crystal, space group, case, method, remark, result, measured
PtS2, P21/c, -, optB88-vdW, -, computed VBM–CBM gap 1.21 eV, PtS2 (P-3m1): band gap 0.95 eV (layer-type structure)
Ag2CuSn, Fm-3m, at 4 GPa, rSCAN, -, electronic DOS in a window of about ±0.2 eV centered on the Fermi energy 0.215 states/eV per atom; average vF 12.38 10⁵ m/s, -
Sn2NbTe4, C2/m, -, RPA@PBEsol, doubtful: it includes the strain energy of another functional's geometry, enthalpy of formation -0.21 eV atom⁻¹, -
CdZn5STe3Se2, Pm, -, TASK, -, harmonic average of the effective mass of holes over crystal directions 0.369 mₑ, -
Fe3In4, C2/m, at 16 GPa, SCAN+rVV10, -, net magnetic moment μ 0.00 μB/atom, -
ordered Zn0.25Mg0.75S, P-43m, -, DFT-r2SCAN, -, GH 16.46 GPa; isotropic Young's modulus in the Voigt–Reuss–Hill (VRH) scheme 41.56 GPa; C11 52.75 GPa; C12 17.27 GPa; C44 15.67 GPa, -
Cu2CdSiTe4, Ama2, -, DFT-r2SCAN, -, "computed direct gap Eg,dir 0.538 eV", -
Fe2As2O7, P21/c, lattice fixed to that of Fe2P2O7, DFT-PBEsol, -, "⟨dNN⟩ 1.740 angstrom; ⟨dNN⟩ (As site, 4-fold coordination) 1.704 angstrom", -
PbHg4S5, I4/mmm, -, PET-OMat-S (machine-learned potential), -, bulk modulus K 59 GPa, -
C10H16N2S2, P-1, at 1 GPa, r2SCAN+D3(BJ), -, computed VBM–CBM gap 2.76 eV, -
KAuF4, P4/mmm, -, DFT-HSE06, doubtful: it includes the strain energy of another functional's geometry, enthalpy of formation -1.53 eV atom⁻¹, -
In2PbZrO6, R3, -, DFT-PBEsol, -, strong-absorption onset (α = 10 μm⁻¹) 2.839 eV; reflectance R at λ = 589 nm 19.60 %; refractive index n (λ = 589 nm) 2.589; k at 589 nm 0.000; refractive index n (λ = 193 nm) 1.703; k at 193 nm 1.523, -
Zr6TiV3Ag2, Cmcm, -, DFT-r2SCAN, not the ground state; doubtful, net magnetic moment μ 0.32 μB/atom, -
ordered Sn0.25Si0.75O2, Immm, [100] axis strained uniaxially by -0.75%, DFT-r2SCAN, -, me* 0.37 mₑ, -
TaTiIr10, Pmmm, -, r2SCAN-L, doubtful: it includes the strain energy of another functional's geometry, enthalpy of formation -0.44 eV atom⁻¹, -
BaPb3, R-3m, [0001] axis strained uniaxially by +0.75%, DFT-PBEsol, -, volume per atom 32.8 Å³/atom, -
In4Ga2Se5S, P3m1, at 4 GPa, HSE06+D3, -, volume per atom 24.7 Å³/atom, -
C3H9BrSn, P21/m, -, HLE17, doubtful, harmonic average of the effective mass of holes over crystal directions 3.898 mₑ, -
Co2B, I4/mcm, +2.4% (001) biaxial strain, DFT (LDA), -, computed VBM–CBM gap 0.00 eV, "unstrained Co2B (I4/mcm): band gap 0 eV (a metal, no gap)"
VOCl, -, "sheet, +2.4% biaxial strain in its plane", PET-OMat-S (machine-learned potential), -, energy relative to the unstrained structure 10.61 meV atom⁻¹; avg. in-plane σ2D (tension > 0) 3.159 N/m, -
Sc9In2GaN3, P-3m1, -, PET-OMat-S (machine-learned potential), -, GH 84.60 GPa; isotropic Young's modulus in the Voigt–Reuss–Hill (VRH) scheme 200.4 GPa; C11 220.1 GPa; C12 49.98 GPa; C13 48.43 GPa; C33 219.9 GPa, -
C4H5N3Se, P-1, on the lattice of C4H5N3S, r2SCAN+D3(BJ), doubtful, me* 1.93 mₑ, -
Ir4As4Te3Se, R3, -, DFT-HSE06, -, computed VBM–CBM gap 1.57 eV, -
Ga3Al2P4As, R3m, +0.5% (0001) biaxial strain, MS1, -, "computed direct gap Eg,dir 1.790 eV", -